Relaxed structures from a DFT study of C on N's site next to a vacancy of N in AlN (P63mc)

They can include metastable forms, forms that only their symmetry keeps from distorting, and reference structures, such as a clean host or a free molecule. Many lattices were held, and may come from another functional. Learned potentials proposed many of the starting structures, and made any amorphous part.

A supercell with the defect (36 Al, 1 C and 34 N atoms, charge +3, net moment 1 μB), relaxed in r2SCAN:
71
Lattice="-7.7678 -2.6908 -4.9789 7.7678 2.6908 -4.9789 4.6607 -8.0725 4.9789" pbc="T T T"
N -1.565 -0.909 -8.059
N 1.555 -0.898 -8.061
Al -0.003 -1.43 -7.313
N 4.668 -4.492 -5.585
C -1.453 -4.417 -5.629
N -3.106 -1.816 -5.578
N 3.111 -1.788 -5.567
N 4.658 0.91 -5.573
N 1.605 -4.471 -5.517
N 0.03 -1.757 -5.519
Al 1.549 -6.306 -4.962
Al 4.658 -6.287 -4.988
Al 3.174 -3.558 -4.954
Al -1.589 -0.894 -4.961
Al 4.657 -0.878 -5.018
Al 1.606 -0.85 -4.955
Al 6.202 1.795 -4.988
Al -3.195 -3.578 -4.946
Al 0.095 -3.533 -4.904
N -4.658 -6.274 -3.084
N -1.551 -6.292 -3.087
N 1.55 -6.287 -3.089
N 4.652 -6.309 -3.086
N 7.779 -6.267 -3.092
N -3.138 -3.587 -3.075
N 3.14 -3.578 -3.073
N 6.205 -3.637 -3.128
N -1.574 -0.899 -3.088
N 1.556 -0.866 -3.081
N 4.616 -0.887 -3.126
N 0.026 -3.569 -2.922
Al -1.614 -4.514 -2.56
Al -3.073 -7.195 -2.491
Al 0.009 -7.185 -2.487
Al 3.084 -7.158 -2.489
Al 6.24 -7.133 -2.498
Al -4.674 -4.487 -2.468
Al 1.637 -4.525 -2.525
Al 4.652 -4.54 -2.491
Al 7.764 -4.488 -2.493
Al 5.911 -1.972 -2.487
Al -3.119 -1.786 -2.485
Al 3.06 -1.787 -2.485
Al -0.002 -1.695 -2.524
Al 4.643 0.89 -2.49
Al 9.634 -1.971 -2.333
Al 0.003 -3.585 -0.679
N -1.555 -9.868 -0.586
N 0.011 -7.18 -0.598
N 3.098 -7.19 -0.596
N 6.217 -7.161 -0.605
N -1.574 -4.499 -0.619
N 1.574 -4.504 -0.609
N 4.642 -4.503 -0.597
N 7.757 -4.466 -0.602
N 10.865 -4.486 -0.596
N -0.011 -1.765 -0.607
N 3.075 -1.804 -0.591
Al -0.009 -8.969 -0.007
Al -1.542 -6.3 -0.043
Al 1.549 -6.286 -0.01
Al 4.651 -6.299 -0.001
Al 7.766 -6.276 0.001
Al 6.185 -3.667 0.024
Al 3.099 -3.592 -0.011
Al 1.538 -0.89 -0.007
N 1.547 -6.276 1.898
N 4.649 -6.283 1.898
N 7.771 -6.272 1.895
Al 3.121 -7.207 2.491
Al 6.219 -7.151 2.499

A supercell with the defect (36 Al, 1 C and 34 N atoms, charge +3, net moment 1 μB), relaxed in HSE06:
71
Lattice="-7.7678 -2.6908 -4.9789 7.7678 2.6908 -4.9789 4.6607 -8.0725 4.9789" pbc="T T T"
N -1.565 -0.909 -8.059
N 1.555 -0.898 -8.061
Al -0.003 -1.416 -7.307
N 4.667 -4.493 -5.586
C -1.447 -4.413 -5.637
N -3.106 -1.819 -5.577
N 3.11 -1.789 -5.567
N 4.658 0.91 -5.573
N 1.606 -4.471 -5.516
N 0.031 -1.755 -5.519
Al 1.548 -6.305 -4.962
Al 4.657 -6.287 -4.989
Al 3.176 -3.558 -4.952
Al -1.591 -0.896 -4.96
Al 4.656 -0.877 -5.02
Al 1.607 -0.848 -4.955
Al 6.201 1.795 -4.988
Al -3.199 -3.578 -4.942
Al 0.099 -3.53 -4.903
N -4.658 -6.274 -3.084
N -1.55 -6.291 -3.087
N 1.549 -6.286 -3.089
N 4.651 -6.311 -3.086
N 7.78 -6.266 -3.092
N -3.138 -3.587 -3.073
N 3.141 -3.577 -3.072
N 6.205 -3.639 -3.13
N -1.575 -0.9 -3.088
N 1.554 -0.865 -3.081
N 4.615 -0.887 -3.127
N 0.026 -3.569 -2.924
Al -1.614 -4.514 -2.56
Al -3.071 -7.194 -2.492
Al 0.009 -7.185 -2.487
Al 3.081 -7.157 -2.489
Al 6.243 -7.132 -2.5
Al -4.675 -4.488 -2.467
Al 1.637 -4.525 -2.525
Al 4.652 -4.544 -2.492
Al 7.764 -4.487 -2.493
Al 5.901 -1.979 -2.489
Al -3.12 -1.787 -2.484
Al 3.057 -1.786 -2.485
Al -0.003 -1.695 -2.524
Al 4.642 0.889 -2.49
Al 9.646 -1.978 -2.327
Al 0.003 -3.585 -0.676
N -1.555 -9.868 -0.586
N 0.012 -7.18 -0.598
N 3.097 -7.191 -0.596
N 6.218 -7.16 -0.606
N -1.572 -4.498 -0.617
N 1.573 -4.503 -0.608
N 4.641 -4.503 -0.597
N 7.755 -4.464 -0.602
N 10.864 -4.485 -0.597
N -0.011 -1.766 -0.606
N 3.074 -1.805 -0.591
Al -0.008 -8.969 -0.008
Al -1.542 -6.301 -0.045
Al 1.549 -6.286 -0.011
Al 4.651 -6.3 -0.003
Al 7.767 -6.274 0
Al 6.184 -3.672 0.026
Al 3.099 -3.592 -0.011
Al 1.537 -0.89 -0.008
N 1.547 -6.275 1.898
N 4.649 -6.283 1.897
N 7.771 -6.272 1.895
Al 3.121 -7.209 2.49
Al 6.219 -7.15 2.499

A supercell with the defect (36 Al, 1 C and 34 N atoms, charge +3, net moment 1 μB), relaxed in PBEsol:
71
Lattice="-7.7678 -2.6908 -4.9789 7.7678 2.6908 -4.9789 4.6607 -8.0725 4.9789" pbc="T T T"
N -1.567 -0.912 -8.062
N 1.554 -0.902 -8.062
Al -0.005 -1.454 -7.317
N 4.667 -4.493 -5.587
C -1.456 -4.419 -5.617
N -3.106 -1.812 -5.58
N 3.111 -1.788 -5.568
N 4.658 0.911 -5.574
N 1.604 -4.469 -5.512
N 0.031 -1.761 -5.514
Al 1.55 -6.304 -4.964
Al 4.657 -6.286 -4.99
Al -3.186 -3.58 -4.953
Al 3.174 -3.557 -4.954
Al -1.587 -0.895 -4.963
Al 1.606 -0.851 -4.956
Al 4.657 -0.878 -5.019
Al 6.201 1.797 -4.989
Al 0.091 -3.537 -4.891
N -4.661 -6.271 -3.086
N -1.551 -6.291 -3.087
N 1.55 -6.288 -3.089
N 4.652 -6.309 -3.088
N 7.778 -6.27 -3.093
N -3.137 -3.585 -3.075
N 3.142 -3.577 -3.072
N 6.207 -3.637 -3.131
N -1.575 -0.898 -3.088
N 1.557 -0.864 -3.08
N 4.618 -0.884 -3.128
N 0.028 -3.568 -2.917
Al -1.611 -4.512 -2.561
Al -3.079 -7.193 -2.495
Al 0.008 -7.184 -2.489
Al 3.086 -7.161 -2.49
Al 6.237 -7.138 -2.501
Al -4.673 -4.487 -2.47
Al 1.638 -4.525 -2.523
Al 4.655 -4.539 -2.493
Al 7.763 -4.489 -2.497
Al 5.926 -1.964 -2.482
Al -3.119 -1.786 -2.487
Al 3.064 -1.787 -2.485
Al -0.002 -1.695 -2.522
Al 4.641 0.89 -2.494
Al 9.614 -1.961 -2.338
Al 0.004 -3.585 -0.658
N -1.556 -9.868 -0.586
N 0.012 -7.181 -0.599
N 3.099 -7.191 -0.596
N 6.216 -7.161 -0.607
N -1.575 -4.499 -0.616
N 1.576 -4.505 -0.604
N 4.643 -4.503 -0.597
N 7.76 -4.468 -0.605
N 10.865 -4.484 -0.597
N -0.011 -1.762 -0.602
N 3.076 -1.803 -0.592
Al -0.011 -8.969 -0.008
Al -1.543 -6.3 -0.045
Al 1.551 -6.288 -0.011
Al 4.652 -6.299 -0.003
Al 7.764 -6.277 0
Al 6.188 -3.658 0.017
Al 3.102 -3.59 -0.012
Al 1.539 -0.889 -0.008
N 1.544 -6.276 1.896
N 4.648 -6.283 1.896
N 7.769 -6.272 1.893
Al 3.118 -7.203 2.489
Al 6.217 -7.15 2.497

A supercell with the defect (36 Al, 1 C and 34 N atoms, charge +3, net moment 1 μB), relaxed in RPBE:
71
Lattice="-7.7678 -2.6908 -4.9789 7.7678 2.6908 -4.9789 4.6607 -8.0725 4.9789" pbc="T T T"
N -1.566 -0.916 -8.062
N 1.554 -0.907 -8.063
Al -0.005 -1.465 -7.323
N 4.666 -4.492 -5.587
C -1.45 -4.416 -5.627
N -3.105 -1.814 -5.579
N 3.112 -1.788 -5.568
N 4.657 0.912 -5.576
N 1.6 -4.468 -5.516
N 0.031 -1.763 -5.518
Al 1.549 -6.302 -4.965
Al 4.657 -6.286 -4.99
Al -3.181 -3.582 -4.955
Al 3.172 -3.558 -4.956
Al -1.585 -0.896 -4.963
Al 1.605 -0.852 -4.957
Al 4.656 -0.876 -5.019
Al 6.2 1.798 -4.989
Al 0.09 -3.537 -4.893
N -4.667 -6.27 -3.087
N -1.553 -6.288 -3.087
N 1.55 -6.288 -3.088
N 4.652 -6.308 -3.088
N 7.777 -6.271 -3.093
N -3.134 -3.587 -3.076
N 3.14 -3.577 -3.072
N 6.21 -3.635 -3.131
N -1.573 -0.897 -3.087
N 1.557 -0.866 -3.079
N 4.622 -0.883 -3.127
N 0.028 -3.569 -2.923
Al -1.608 -4.51 -2.556
Al -3.082 -7.192 -2.496
Al 0.007 -7.184 -2.491
Al 3.088 -7.162 -2.49
Al 6.236 -7.141 -2.501
Al -4.672 -4.487 -2.47
Al 1.636 -4.524 -2.52
Al 4.655 -4.536 -2.493
Al 7.762 -4.491 -2.495
Al 5.937 -1.958 -2.492
Al -3.119 -1.787 -2.488
Al 3.067 -1.787 -2.487
Al -0.001 -1.698 -2.519
Al 4.642 0.891 -2.492
Al 9.603 -1.956 -2.343
N -1.556 -9.868 -0.587
N 0.011 -7.183 -0.6
N 3.099 -7.191 -0.596
N 6.216 -7.161 -0.607
N -1.572 -4.498 -0.606
N 1.575 -4.505 -0.596
N 4.643 -4.501 -0.597
N 7.758 -4.466 -0.604
N 10.864 -4.484 -0.596
Al 0.004 -3.585 -0.641
N -0.01 -1.764 -0.594
N 3.079 -1.803 -0.592
Al -0.01 -8.971 -0.008
Al -1.543 -6.302 -0.044
Al 1.549 -6.289 -0.012
Al 4.652 -6.298 -0.004
Al 7.764 -6.276 -0.001
Al 6.187 -3.654 0.016
Al 3.102 -3.589 -0.012
Al 1.542 -0.89 -0.008
N 1.539 -6.274 1.895
N 4.648 -6.282 1.895
N 7.769 -6.272 1.893
Al 3.117 -7.2 2.489
Al 6.217 -7.15 2.497
